crystal	symmetry	system	method	remark	heat of formation [eV per atom]	expt.
ordered TiSi0.75Ge0.25	No. 69	-	LAK	doubtful: it includes the strain energy of another functional's geometry	-0.40	-
ordered Sc0.125Ga0.375Al0.5N	No. 8	-	r²SCAN	-	-1.29	-
Mg2ZnO3	P3m1	P3m1 order with 33% unlike pairs	r²SCAN	-	-2.51	-
GeBiSbTe4	No. 8	-	optB88-vdW	-	-0.17	-
CdTiAs2	No. 160	-	PET-OMAD-S (machine-learned potential)	-	-0.15	-
TiSn2PtSe8	C2/m	-	rSCAN	doubtful: it includes the strain energy of another functional's geometry	-0.60	-
CsCl-type AlPd	-	-	GGA-PBE	-	-0.87	AlPd (phase not stated): formation enthalpy = -180 kJ/mol, or -0.95 eV/atom
InBN2	No. 189	-	rev-vdW-DF2	-	-0.14	-